DFT-HSE06 predicts that fluorine in an interstitial position (F_i) in rutile stannic oxide (ground-state configuration along the migration path) (remark: a rival form or path lies close; not checked against measurements) has a lowest principal value of the elastic dipole tensor for q = +1, EF = E_VBM (positive = expansive) of 6.4 eV, an elastic dipole P_mid (intermediate eigenvalue, positive for outward expansion of the crystal), charge +1, EF = VBM of 6.6 eV and a highest principal component of the elastic dipole tensor, P_max (charge state +1, Fermi level at the valence band maximum, positive for expansion of the host) of 16.5 eV. DFT-r2SCAN predicts that the chlorine–hydrogen complex (Cl_C–H_i) in 4H-silicon carbide (space group P63mc, no. 186) (lowest-energy structure taken separately for each charge) (remark: not checked against measurements) has a lowest principal value of the elastic dipole tensor for q = +1, EF = E_VBM (positive = expansive) of 18.0 eV, an elastic dipole P_mid (intermediate eigenvalue, positive for outward expansion of the crystal), charge +1, EF = VBM of 21.5 eV and a highest principal component of the elastic dipole tensor, P_max (charge state +1, Fermi level at the valence band maximum, positive for expansion of the host) of 22.7 eV. DFT-HSE06 gives the vacancy–fluorine complex (Vac_Ga–F_i) in gallium(III) nitride (lowest-energy structure taken separately for each charge) (remark: not checked against measurements) a lowest principal value of the elastic dipole tensor for q = -2, EF = E_VBM (positive = expansive) of 8.5 eV, an elastic dipole P_mid (intermediate eigenvalue, positive for outward expansion of the crystal), charge -2, EF = VBM of 9.8 eV and a highest principal component of the elastic dipole tensor, P_max (charge state -2, Fermi level at the valence band maximum, positive for expansion of the host) of 13.5 eV. DFT-r2SCAN gives silver in an interstitial position (Ag_i) in β-silicon nitride (ground-state configuration along the migration path) (remark: the supercell may bias an open shell's anisotropy; not checked against measurements) a lowest principal value of the force dipole tensor at defect charge q = 0 (positive when it dilates the crystal) of 4.0 eV, a middle principal value of the elastic dipole tensor Pij at q = 0 (positive = expands the crystal) of 9.9 eV and a maximum eigenvalue of the elastic dipole tensor Pij for q = 0 (positive = expansive) of 9.9 eV. DFT-r2SCAN predicts that Ni on Si's site in diamond cubic Si (space group Fd-3m) (in its lowest form at each charge) has a lowest principal value of the elastic dipole tensor for q = +1, EF = E_VBM (positive = expansive) of -7.0 eV, an elastic dipole P_mid (intermediate eigenvalue, positive for outward expansion of the crystal), charge +1, EF = VBM of -6.2 eV and a highest principal component of the elastic dipole tensor, P_max (charge state +1, Fermi level at the valence band maximum, positive for expansion of the host) of 1.2 eV. DFT-r2SCAN gives the silicon–oxygen complex (Si_Ga–O_i) in monoclinic gallium(III) oxide (lowest-energy structure taken separately for each charge) (remark: not checked against measurements) a lowest principal value of the elastic dipole tensor for q = +1, EF = E_VBM (positive = expansive) of 1.6 eV, an elastic dipole P_mid (intermediate eigenvalue, positive for outward expansion of the crystal), charge +1, EF = VBM of 5.3 eV and a highest principal component of the elastic dipole tensor, P_max (charge state +1, Fermi level at the valence band maximum, positive for expansion of the host) of 17.6 eV. DFT-r2SCAN predicts that a manganese substitutional on gallium (Mn_Ga) in CuAu-type In0.5Ga0.5As (chemically ordered alloy, most stable configuration at every charge state) (remark: not checked against measurements) has a lowest principal value of the elastic dipole tensor for q = -1, EF = E_VBM (positive = expansive) of 0.8 eV, an elastic dipole P_mid (intermediate eigenvalue, positive for outward expansion of the crystal), charge -1, EF = VBM of 0.8 eV and a highest principal component of the elastic dipole tensor, P_max (charge state -1, Fermi level at the valence band maximum, positive for expansion of the host) of 2.1 eV. DD-r2SCAN predicts that a lanthanum substitutional on hafnium (La_Hf) in m-hafnia (lowest-energy structure taken separately for each charge) (remark: not checked against measurements) has a lowest principal value of the elastic dipole tensor for q = -1, EF = E_VBM (positive = expansive) of 13.6 eV, an elastic dipole P_mid (intermediate eigenvalue, positive for outward expansion of the crystal), charge -1, EF = VBM of 20.5 eV and a highest principal component of the elastic dipole tensor, P_max (charge state -1, Fermi level at the valence band maximum, positive for expansion of the host) of 26.4 eV. HSEsol gives Li on Mg's site next to a vacancy of Mg in MgO (space group Fm-3m) (in its lowest form at each charge) (remark: the pair may not be bound; the supercell may bias an open shell's anisotropy; not checked against measurements) a lowest principal value of the elastic dipole tensor for q = -2, EF = E_VBM (positive = expansive) of 2.3 eV, an elastic dipole P_mid (intermediate eigenvalue, positive for outward expansion of the crystal), charge -2, EF = VBM of 4.9 eV and a highest principal component of the elastic dipole tensor, P_max (charge state -2, Fermi level at the valence band maximum, positive for expansion of the host) of 6.4 eV. DFT-PBEsol predicts that manganese at a substitutional site (Mn_Ru) in ruthenium metal (remark: this method missed its lab check) has a lowest principal value of the force dipole tensor (positive when it dilates the crystal) of -5.8 eV, a middle principal value of the elastic dipole tensor Pij (positive = expands the crystal) of -5.4 eV and a highest principal component of the elastic dipole tensor, P_max (positive for expansion of the host) of -5.4 eV. DFT-HSE06 gives the nitrogen–silicon complex (N_C–Si_C) in carbon (space group Fd-3m, no. 227) (lowest-energy structure taken separately for each charge) a lowest principal value of the force dipole tensor at defect charge q = 0 (positive when it dilates the crystal) of 19.9 eV, a middle principal value of the elastic dipole tensor Pij at q = 0 (positive = expands the crystal) of 23.5 eV and a maximum eigenvalue of the elastic dipole tensor Pij for q = 0 (positive = expansive) of 45.6 eV. DFT-r2SCAN gives a copper substitutional on molybdenum (Cu_Mo) in alpha-molybdenum disilicide (space group I4/mmm, no. 139) (remark: not checked against measurements) a lowest principal value of the force dipole tensor (positive when it dilates the crystal) of -3.0 eV, a middle principal value of the elastic dipole tensor Pij (positive = expands the crystal) of 1.7 eV and a highest principal component of the elastic dipole tensor, P_max (positive for expansion of the host) of 1.7 eV. DD-r2SCAN gives the nitrogen–vacancy complex (N_O–Vac_La) in hexagonal lanthana (space group P-3m1, no. 164) (lowest-energy structure taken separately for each charge) (remark: the supercell may bias an open shell's anisotropy; not checked against measurements) a lowest principal value of the elastic dipole tensor for q = +1, EF = E_VBM (positive = expansive) of -3.7 eV, an elastic dipole P_mid (intermediate eigenvalue, positive for outward expansion of the crystal), charge +1, EF = VBM of -1.3 eV and a highest principal component of the elastic dipole tensor, P_max (charge state +1, Fermi level at the valence band maximum, positive for expansion of the host) of 5.0 eV. DFT-HSE06 gives lithium in an interstitial position (Li_i) in bixbyite scandia (ground-state configuration along the migration path) (remark: a rival form or path lies close; not checked against measurements) a lowest principal value of the elastic dipole tensor for q = +1, EF = E_VBM (positive = expansive) of 3.9 eV, an elastic dipole P_mid (intermediate eigenvalue, positive for outward expansion of the crystal), charge +1, EF = VBM of 4.9 eV and a highest principal component of the elastic dipole tensor, P_max (charge state +1, Fermi level at the valence band maximum, positive for expansion of the host) of 7.0 eV. DD-r2SCAN gives a rhenium substitutional on zirconium (Re_Zr) in monoclinic zirconium dioxide (space group P21/c, no. 14) (lowest-energy structure taken separately for each charge) (remark: the supercell may bias an open shell's anisotropy; not checked against measurements) a lowest principal value of the elastic dipole tensor for q = +1, EF = E_VBM (positive = expansive) of -10.9 eV, an elastic dipole P_mid (intermediate eigenvalue, positive for outward expansion of the crystal), charge +1, EF = VBM of -8.3 eV and a highest principal component of the elastic dipole tensor, P_max (charge state +1, Fermi level at the valence band maximum, positive for expansion of the host) of -5.6 eV. DFT-r2SCAN gives Zr on Al's site in wurtzite AlN (space group P63mc) (in its lowest form at each charge) (remark: not checked against measurements) a lowest principal value of the force dipole tensor at defect charge q = 0 (positive when it dilates the crystal) of 7.7 eV, a middle principal value of the elastic dipole tensor Pij at q = 0 (positive = expands the crystal) of 14.0 eV and a maximum eigenvalue of the elastic dipole tensor Pij for q = 0 (positive = expansive) of 17.4 eV. HSEsol predicts that a vacancy of Si in ZrSiO4 (space group I41/amd) (in its lowest form at each charge) (remark: a doubtful state; the supercell may bias an open shell's anisotropy; not checked against measurements) has a lowest principal value of the elastic dipole tensor for q = -1, EF = E_VBM (positive = expansive) of -3.9 eV, an elastic dipole P_mid (intermediate eigenvalue, positive for outward expansion of the crystal), charge -1, EF = VBM of 6.5 eV and a highest principal component of the elastic dipole tensor, P_max (charge state -1, Fermi level at the valence band maximum, positive for expansion of the host) of 12.3 eV. DD-r2SCAN predicts that P on Si's site next to interstitial H in alpha-quartz SiO2 (space group P3221) (in its lowest form at each charge) (remark: not checked against measurements) has a lowest principal value of the force dipole tensor at defect charge q = 0 (positive when it dilates the crystal) of -6.1 eV, a middle principal value of the elastic dipole tensor Pij at q = 0 (positive = expands the crystal) of 4.0 eV and a maximum eigenvalue of the elastic dipole tensor Pij for q = 0 (positive = expansive) of 4.9 eV. DD-r2SCAN gives a nickel substitutional on titanium (Ni_Ti) in anatase titania (space group I41/amd, no. 141) (lowest-energy structure taken separately for each charge) (remark: the supercell may bias an open shell's anisotropy; not checked against measurements) a lowest principal value of the elastic dipole tensor for q = -1, EF = E_VBM (positive = expansive) of -5.4 eV, an elastic dipole P_mid (intermediate eigenvalue, positive for outward expansion of the crystal), charge -1, EF = VBM of 1.7 eV and a highest principal component of the elastic dipole tensor, P_max (charge state -1, Fermi level at the valence band maximum, positive for expansion of the host) of 1.7 eV. DFT-PBEsol predicts that nitrogen in an interstitial position (N_i) in α-aluminum oxide (ground-state configuration along the migration path) (remark: not checked against measurements) has a lowest principal value of the elastic dipole tensor for q = -3, EF = E_VBM (positive = expansive) of 5.0 eV, an elastic dipole P_mid (intermediate eigenvalue, positive for outward expansion of the crystal), charge -3, EF = VBM of 32.0 eV and a highest principal component of the elastic dipole tensor, P_max (charge state -3, Fermi level at the valence band maximum, positive for expansion of the host) of 37.1 eV. DFT-PBEsol gives gold in an interstitial position (Au_i) in bixbyite indium(III) oxide (space group Ia-3, no. 206) (ground-state configuration along the migration path) (remark: not checked against measurements) a lowest principal value of the elastic dipole tensor for q = +1, EF = E_VBM (positive = expansive) of 11.9 eV, an elastic dipole P_mid (intermediate eigenvalue, positive for outward expansion of the crystal), charge +1, EF = VBM of 19.9 eV and a highest principal component of the elastic dipole tensor, P_max (charge state +1, Fermi level at the valence band maximum, positive for expansion of the host) of 23.5 eV. DD-r2SCAN predicts that the oxygen–vacancy complex (O_N–Vac_N) in cubic boron nitride (lowest-energy structure taken separately for each charge) (remark: not checked against measurements) has a lowest principal value of the force dipole tensor at defect charge q = 0 (positive when it dilates the crystal) of -23.0 eV, a middle principal value of the elastic dipole tensor Pij at q = 0 (positive = expands the crystal) of -7.6 eV and a maximum eigenvalue of the elastic dipole tensor Pij for q = 0 (positive = expansive) of 24.1 eV. DD-r2SCAN predicts that an oxygen divacancy (Vac_O–Vac_O) in rhombohedral LAO (space group R-3c, no. 167) (lowest-energy structure taken separately for each charge) (remark: rough, as the host's stress is far from linear; not checked against measurements) has a lowest principal value of the force dipole tensor at defect charge q = 0 (positive when it dilates the crystal) of -4.9 eV, a middle principal value of the elastic dipole tensor Pij at q = 0 (positive = expands the crystal) of -4.0 eV and a maximum eigenvalue of the elastic dipole tensor Pij for q = 0 (positive = expansive) of 0.9 eV. DFT-HSE06 gives the lithium–lithium complex (Li_Zn–Li_Zn) in IGZO (space group P2/m, no. 10) (cation-ordered phase, lowest-total-energy configuration at each defect charge) (remark: the supercell may bias an open shell's anisotropy; not checked against measurements) a lowest principal value of the elastic dipole tensor for q = -1, EF = E_VBM (positive = expansive) of -5.8 eV, an elastic dipole P_mid (intermediate eigenvalue, positive for outward expansion of the crystal), charge -1, EF = VBM of -2.9 eV and a highest principal component of the elastic dipole tensor, P_max (charge state -1, Fermi level at the valence band maximum, positive for expansion of the host) of -2.2 eV. DFT-HSE06 predicts that nitrogen in an interstitial position (N_i) in ordered Hf0.5Zr0.5O2 (space group Pc, no. 7) (alloy with ordered site occupancies, in the most stable geometry found along its diffusion pathway) (remark: a rival form or path lies close; not checked against measurements) has a lowest principal value of the elastic dipole tensor for q = -3, EF = E_VBM (positive = expansive) of 3.3 eV, an elastic dipole P_mid (intermediate eigenvalue, positive for outward expansion of the crystal), charge -3, EF = VBM of 14.2 eV and a highest principal component of the elastic dipole tensor, P_max (charge state -3, Fermi level at the valence band maximum, positive for expansion of the host) of 25.4 eV. DFT-r2SCAN predicts that Ge on Ta's site in θ-TaN (space group P-6m2) (remark: not checked against measurements) has a lowest principal value of the force dipole tensor (positive when it dilates the crystal) of -0.7 eV, a middle principal value of the elastic dipole tensor Pij (positive = expands the crystal) of -0.7 eV and a highest principal component of the elastic dipole tensor, P_max (positive for expansion of the host) of 8.8 eV. DFT-HSE06 gives the hydrogen–oxygen complex (H_i–O_i) in zinc-blende Si0.5Ge0.5 (chemically ordered alloy, most stable configuration at every charge state) (remark: not checked against measurements) a lowest principal value of the elastic dipole tensor for q = +1, EF = E_VBM (positive = expansive) of 3.9 eV, an elastic dipole P_mid (intermediate eigenvalue, positive for outward expansion of the crystal), charge +1, EF = VBM of 4.9 eV and a highest principal component of the elastic dipole tensor, P_max (charge state +1, Fermi level at the valence band maximum, positive for expansion of the host) of 17.7 eV. RPBE predicts that a sulfur substitutional on scandium (S_Sc) in L12 scandium trialuminide (remark: not checked against measurements) has a lowest principal value of the force dipole tensor (positive when it dilates the crystal) of -0.5 eV, a middle principal value of the elastic dipole tensor Pij (positive = expands the crystal) of 5.7 eV and a highest principal component of the elastic dipole tensor, P_max (positive for expansion of the host) of 5.7 eV. DFT-HSE06 predicts that O on As's site next to interstitial H in zinc-blende GaAs (space group F-43m) (in its lowest form at each charge) has a lowest principal value of the elastic dipole tensor for q = +2, EF = E_VBM (positive = expansive) of -0.7 eV, an elastic dipole P_mid (intermediate eigenvalue, positive for outward expansion of the crystal), charge +2, EF = VBM of 6.9 eV and a highest principal component of the elastic dipole tensor, P_max (charge state +2, Fermi level at the valence band maximum, positive for expansion of the host) of 7.6 eV. DFT-r2SCAN predicts that an aluminum–arsenic divacancy (Vac_Al–Vac_As) in aluminum arsenide (lowest-energy structure taken separately for each charge) (remark: not checked against measurements) has a lowest principal value of the elastic dipole tensor for q = +1, EF = E_VBM (positive = expansive) of -1.3 eV, an elastic dipole P_mid (intermediate eigenvalue, positive for outward expansion of the crystal), charge +1, EF = VBM of 0.8 eV and a highest principal component of the elastic dipole tensor, P_max (charge state +1, Fermi level at the valence band maximum, positive for expansion of the host) of 4.6 eV. DFT-r2SCAN gives W on Ta's site next to a vacancy of Ta in Ta (space group Im-3m) (in the lowest form on its migration path) (remark: the same calculation in PBEsol missed its lab check) a lowest principal value of the force dipole tensor (positive when it dilates the crystal) of -13.8 eV, a middle principal value of the elastic dipole tensor Pij (positive = expands the crystal) of -12.8 eV and a highest principal component of the elastic dipole tensor, P_max (positive for expansion of the host) of -12.8 eV. RPBE gives Ta on Co's site next to a vacancy of Co in hcp Co (space group P63/mmc) (in the lowest form on its migration path) (remark: a rival form or path lies close; this method missed its lab check) a lowest principal value of the force dipole tensor (positive when it dilates the crystal) of 0.3 eV, a middle principal value of the elastic dipole tensor Pij (positive = expands the crystal) of 1.8 eV and a highest principal component of the elastic dipole tensor, P_max (positive for expansion of the host) of 5.8 eV.